When an N atom (bonded to 3 C, and to Ru of the surface; one of 2 alike) of intact adsorbed 1,3-dimethylimidazol-2-ylidene on bare Ru(0001) slab (adsorbed at an areal density of 0.99/nm²) is calculated with RPBE ΔSCF on r2SCAN+rVV10 geometries (remark: its lab check passed, but had no case like this), the N 1s binding energy (referenced to the Fermi level, calibrated to one measured line) is 400.22 eV.

When an N atom (bonded to 2 H and C, and to Si of the surface) of intact adsorbed MeNH2 on p(2×2) asymmetric-dimer reconstruction of clean Si(100) (adsorbed at an areal density of 0.85/nm²) is calculated with PBEsol ΔSCF on r2SCAN+rVV10 geometries, the N 1s XPS peak position on a binding-energy scale zeroed at the adsorbate-free surface's vacuum level and calibrated with one measured line is 406.48 eV.

When a surface N atom (bonded to 5 Ti, and to Si of the adsorbate; 0.1 Å above the adsorbate-free surface's top heavy atom) beside intact adsorbed SiH2Cl2 on clean (100) surface of TiN (adsorbed at an areal density of 0.86/nm²) is calculated with PBEsol ΔSCF on r2SCAN+rVV10 geometries (remark: its lab check passed, but had no case like this; at best metastable, as a reacted form is lower), the N 1s binding energy (referenced to the Fermi level, calibrated to one measured line) is 397.73 eV and the binding energy offset of the nitrogen 1s photoemission peak from the substrate's own peak is 0.30 eV.

We ran PBEsol ΔSCF on r2SCAN+rVV10 geometries on an N atom (bonded to 2 C, and to Hf of the surface) of intact adsorbed imidazole on hydroxylated monoclinic HfO₂(1̄11) surface (2.3 terminal OH/nm², 2.3 bridging OH/nm²) (adsorbed at an areal density of 0.76/nm²) (remark: its lab check passed, but had no case like this) and found that its N 1s XPS peak position on a binding-energy scale zeroed at the adsorbate-free surface's vacuum level and calibrated with one measured line is 405.13 eV.

We ran HSE06 ΔSCF on r2SCAN+rVV10 geometries on an N atom (in a molecule with no bond to the surface; bonded to 3 C; accepting an H bond from O) of intact adsorbed NEt3 on α-cristobalite SiO₂(101) surface with 4.9 single silanol groups per nm² (adsorbed at an areal density of 0.61/nm²) (remark: its lab check passed, but had no case like this) and found that its N 1s XPS peak position on a binding-energy scale zeroed at the adsorbate-free surface's vacuum level and calibrated with one measured line is 405.24 eV.

When an N atom (bonded to 2 C and Sn; one of 2 alike) of intact adsorbed Sn(NMe2)4 on bare Rh(111) (coverage 1.01 per nm²) is calculated with r2SCAN ΔSCF on r2SCAN+rVV10 geometries (remark: its lab check passed, but had no case like this; partly dissociated, with a bond stretched by over 18%; at best metastable, as a reacted form is lower), the N 1s binding energy (referenced to the Fermi level, calibrated to one measured line) is 397.16 eV.

When a surface N atom (bonded to H and Si, and to Ta of the adsorbate; donating an H bond to N; 0.1 Å above the adsorbate-free surface's top heavy atom) beside the adsorbed product of the step N-Ta(NMe2)4* + NH3 → N-Ta(NH2)(NMe2)3* + HNMe2 (earlier: Ta(NMe2)5 binds at N-H and loses NMe2 as HNMe2) on β-Si₃N₄ (0001) facet functionalized with NH₂ at 6.0/nm² and NH at 6.0/nm² (adsorbed at an areal density of 0.67/nm²) is calculated with HSE06 ΔSCF on r2SCAN+rVV10 geometries (remark: its lab check passed, but had no case like this; the product may have lower forms), the N 1s XPS peak position on a binding-energy scale zeroed at the adsorbate-free surface's vacuum level and calibrated with one measured line is 401.01 eV and the binding energy offset of the nitrogen 1s photoemission peak from the substrate's own peak is 0.58 eV.

When an N atom (in N2, which has no bond to the surface; bonded to N; accepting an H bond from O; one of 2 alike) of reacted N2O (split into N2 (with no bond to the surface) and OH (with H from the slab, on Si)) on hydrogen-terminated 4H-SiC(0001) with a single Si–H bond on every outermost Si atom (adsorbed at an areal density of 1.02/nm²) is calculated with PBEsol ΔSCF on r2SCAN+rVV10 geometries (remark: other products may be lower; less sure, as electrons probably drifted into a level that the hole pulls down; a charge-transfer final state, so the main line may lie higher), the N 1s XPS peak position on a binding-energy scale zeroed at the adsorbate-free surface's vacuum level and calibrated with one measured line is 407.28 eV.

We ran RPBE ΔSCF on r2SCAN+rVV10 geometries on an N atom (in N2; bonded to N) of reacted N2O (split into N2 (on Ni) and O (on Si)) on clean (010)-oriented NiSi surface (Pnma convention, b shorter than a and c) (adsorbed at an areal density of 0.89/nm²) (remark: its lab check passed, but had no case like this; the thin slab distorts; the surface is metastable, as it has a lower form; other products may be lower) and found that its N 1s binding energy (referenced to the Fermi level, calibrated to one measured line) is 399.14 eV.

We ran r2SCAN ΔSCF on r2SCAN+rVV10 geometries on an N atom (bonded to 2 C and Ti) of intact adsorbed Ti(NMe2)4 on bare Ir(111) slab (adsorbed at an areal density of 0.98/nm²) (remark: its lab check passed, but had no case like this; the hole is probably overscreened in this small cell; a charge-transfer final state, so the main line may lie higher) and found that its N 1s binding energy (referenced to the Fermi level, calibrated to one measured line) is 397.71 eV.

We ran PBEsol ΔSCF on r2SCAN geometries on an N atom (bonded to 5 Ti at 1.89 to 2.33 Å and 1 Al at 2.28 Å; bonded to the added Al; 0.3 Å into the electrode from the electrode's outer plane) at Al on N's site (in the electrode's outer plane) in a stack of TiN(001)/m-HfO₂(010)/TiN(001) (+7.5 O/nm²) (remark: atoms' shifts narrowly missed their lab check; one small model of the interface; includes a wider rearrangement of the stack; atoms move off their sites) and found that its N 1s binding energy relative to the Fermi level, calibrated to one measured line is 397.35 eV, its N 1s core-level shift (CLS) referenced to the mean binding energy within the electrode in the absence of the defect is 0.06 eV, its initial-state (IS) core-level shift ΔEIS of N 1s, with the mean binding energy inside the electrode of the defect-free system taken as zero is -0.12 eV and its contribution of final-state effects to the nitrogen 1s XPS shift from the mean peak position inside the electrode of the defect-free system is 0.18 eV.

We ran PBEsol ΔSCF on r2SCAN+rVV10 geometries on a surface N atom (bonded to 5 Ta, and to Mo of the adsorbate; 0.6 Å below the adsorbate-free surface's top heavy atom) beside intact adsorbed MoF6 on clean cubic TaN(100) in a distorted geometry (adsorbed at an areal density of 0.65/nm²) (remark: its lab check passed, but had no case like this; the thin slab distorts; the surface is metastable, as it has a lower form; the slab is probably too thin, so it may be 0.4 eV off; at best metastable, as a reacted form is lower) and found that its N 1s binding energy (referenced to the Fermi level, calibrated to one measured line) is 397.95 eV and its binding energy offset of the nitrogen 1s photoemission peak from the substrate's own peak is -0.69 eV.